Calculated properties

| Formula | System | Method | Remark | Result |
|---|---|---|---|---|
| reaction Al(C2H5)(Cp)* → Al(C2H5)* + (Cp)* on Al/Ru-terminated RuAl(110) | - | optB88-vdW//rev-vdW-DF2 | the same calculation in rev-vdW-DF2 missed its lab check; an adsorbate's ring lies on the surface, and has nearly left its metal | reaction barrier measured from the adsorbed reactant 0.13 eV |
| surface reaction cyclo[CCHCH₂CHCCHCH₂CH](ads) → cyclo[CCCH₂CHCCHCH₂CH](ads) + H(ads) on Pt(111) | - | r2SCAN+rVV10//rev-vdW-DF2 | the same calculation in rev-vdW-DF2 missed its lab check | reaction barrier measured from the adsorbed reactant 0.94 eV |
| elementary step cyclo[CH₂CH₂CH₂CH₂CHCH]* → cyclo[CH₂CH₂CH₂CHCHCH]* + H* on h-MoSi₂(101̄1) with Si termination | - | RPBE//rev-vdW-DF2 | - | reaction barrier measured from the adsorbed reactant 1.80 eV; transition-state energy relative to the gas-phase reactant 1.29 eV |
| SiH₃OC(CH₃)(CHC(CH₃)(O))* → SiH₂OC(CH₃)(CHC(CH₃)(O))* + H* on Ir(100) | - | optB88-vdW//rev-vdW-DF2 | the same calculation in rev-vdW-DF2 missed its lab check; a lower, chelated state may have been missed; it probably has a faster way to split; the saddle is mainly another motion than the bond's breaking | reaction barrier measured from the adsorbed reactant 0.15 eV |
| H abstraction from NH₃* to give NH₂* and H* on Ru(101̄5) bearing 1.8 PhEt per nm² | 1.69 nm² cell, PhEt: ethylbenzene | optB88-vdW//rev-vdW-DF2 | the same calculation in rev-vdW-DF2 missed its lab check on clean surfaces' barriers | reaction barrier measured from the adsorbed reactant 1.07 eV; E_a,rev (from separately adsorbed products) 1.82 eV |
| C₂H₅* dissociation into CH₃* and CH₂* on the Co/Si-terminated CoSi₂(110) surface | - | RPBE//rev-vdW-DF2 | - | reaction barrier measured from the adsorbed reactant 1.52 eV |
| reaction AlH3(N(CH3)3)* → AlH3* + N(CH3)3* on Al-terminated Al3Ti(110) precovered with 17.1 Al per nm² | 1.4 nm² cell | optB88-vdW//rev-vdW-DF2 | the same calculation in rev-vdW-DF2 missed its lab check on clean surfaces' barriers | reaction barrier measured from the adsorbed reactant 0.75 eV; transition-state energy relative to the gas-phase reactant -0.11 eV; difference in gas-referenced transition-state energy between the covered and clean surfaces (covered − clean) 0.73 eV |
| splitting of SiCl(CH₃)₃* into co-products SiCl(CH₃)₂* and CH₃* on the (110) face of tungsten | - | optB88-vdW//rev-vdW-DF2 | the same calculation in rev-vdW-DF2 missed its lab check; the path may rise further; a lower path, on which other bonds change too, may exist; only an estimate, as no saddle converged; further bonds break past the saddle | reaction barrier measured from the adsorbed reactant 0.82 eV; transition-state energy relative to the gas-phase reactant 0.08 eV |
| RhCl(CO)* → RhCl* + CO* on Rh(211) with 5.6 CO/nm² preadsorbed | 1.07 nm² cell | RPBE//rev-vdW-DF2 | an adsorbed state may be short-lived; the saddle has no imaginary mode on a rigid slab; the saddle is mainly another motion than the bond's breaking | reaction barrier measured from the adsorbed reactant 0.18 eV |
| chlorine loss from adsorbed SiCl₂N(CH₃)₂ (SiCl₂N(CH₃)₂* → SiClN(CH₃)₂* + Cl*) on the Ni/Si-terminated NiSi(010) slab with bulk axes b < a < c | - | RPBE//rev-vdW-DF2 | the barrier may be too low, as DFT didn't follow the whole path | reaction barrier measured from the adsorbed reactant 0.40 eV |
| reaction Al(N(CH3)2)(iPr-amd)* → Al(N(CH3)2)* + iPr-amd* on Al-terminated NiAl(100) | iPr-amd: N,N'-diisopropylacetamidinate | rev-vdW-DF2 | this method missed its lab check | reaction barrier measured from the adsorbed reactant 0.55 eV |
| the reaction Ta(NH2)Cp2* → TaCp2* + NH2* on N-terminated ε-TaN(10-11) | - | optB88-vdW//rev-vdW-DF2 | the same calculation in rev-vdW-DF2 missed its lab check | reaction barrier measured from the adsorbed reactant 0.61 eV |